DFT results

Q: What does DFT (PBE) give for HfTi$_4$N$_5$ (R$\bar{3}$m) (under biaxial strain of -2% in the (0001) plane)?
A: The density of states within about 0.2 eV of the Fermi energy is 0.409 states/eV per atom.

Q: What does DFT (PBE) give for WMoO$_6$ (P4/mmm) (under an applied pressure of 5 GPa) (remark: doubtful)?
A: The density of states within about 0.2 eV of the Fermi energy is 0.078 states/eV per atom.

Task: estimate the vdW-DF-cx result for La2CuAl (P4/mmm) (-1% uniaxial strain along [001]).
Answer: density of states within about 0.2 eV of the Fermi energy 0.881 states/eV per atom, mean Fermi velocity ⟨v$_F$⟩ 3.220 10⁵ m/s, strain energy 0.350 meV/atom and uniaxial stress (tension positive) -0.412 GPa

Task: estimate the rSCAN result for ZrNbCSi (R3m) (constrained to the TiNbCSi lattice).
Answer: density of states within about 0.2 eV of the Fermi energy 0.564 states/eV per atom and mean Fermi velocity ⟨v$_F$⟩ 4.442 10⁵ m/s

Q: What does DFT (PBE) give for Sn$_3$Si$_5$ (R3m) (under biaxial strain of +1% in the (0001) plane) (remark: doubtful)?
A: The density of states within about 0.2 eV of the Fermi energy is 0.027 states/eV per atom.

Task: estimate the DFT (PBE) result for Ge$_4$Sn (C2/m) (remark: doubtful).
Answer: density of states within about 0.2 eV of the Fermi energy 0.025 states/eV per atom

Q: What does WC give for Au$_2$Sn (P6$_3$/mmc)?
A: The density of states within about 0.2 eV of the Fermi energy is 0.348 states/eV per atom.

Q: What does r²SCAN+rVV10 give for Au$_5$Ag$_2$ (R$\bar{3}$m) (under biaxial strain of -1.5% in the (0001) plane)?
A: The density of states within about 0.2 eV of the Fermi energy is 0.262 states/eV per atom.

Task: estimate the DFT (PBE) result for BaFe2HfO6 (P4/mmm) (on the lattice of BaAl2HfO6).
Answer: density of states within about 0.2 eV of the Fermi energy 0.539 states/eV per atom, spin polarization around the Fermi energy -56.59 % and highest spin magnetic moment among all atomic sites 1.757 μ_B

Task: estimate the r2SCAN meta-GGA result for Pt$_6$Ge$_2$Si (P$\bar{6}$2m) (+2% [1$\bar{1}$00] uniaxial strain, lateral dimensions fixed).
Answer: density of states within about 0.2 eV of the Fermi energy 0.195 states/eV per atom

Task: estimate the DFT (PBE) result for bcc aluminum.
Answer: density of states within about 0.2 eV of the Fermi energy 0.434 states/eV per atom and ΔE vs. FCC 95.63 meV/atom

Task: estimate the DFT (PBE) result for ZrN (zirconium nitride) (P6$_3$/mmc).
Answer: density of states within about 0.2 eV of the Fermi energy 0.264 states/eV per atom